Simulation summary

Task: estimate the r2SCAN result for YNi$_4$Ga$_2$Al(11-20) surface in R-3m, No. 166 (thickness t = 4.0 Å).
Answer: surface energy 1.68 J m⁻²

Q: What does v2-sregTM give for Ga$_6$AlN$_7$ in Cm, No. 8?
A: The theoretical largest spacing between adjacent energy levels near the Fermi level is 2.188 eV and the theoretical electronic gap between occupied and empty levels is 2.188 eV.